DFT results

rev-vdW-DF2//r2SCAN+rVV10 run on hydroxylated α-Al2O3(0001), with 15.3 bridging OH per nm², reaction O-H* + O-Si(OEt)3* → (O)2Si(OEt)2* + EtOH (later ligand exchange; following O-H* + Si(OEt)4 → O-Si(OEt)3* + EtOH; the grafted Si is bonded to one O of the surface), 1.37 nm² cell (remark: r2SCAN+rVV10 missed its lab check on barriers) finished: activation barrier = 1.11 eV, reverse barrier height with respect to the products in their adsorbed state = 0.78 eV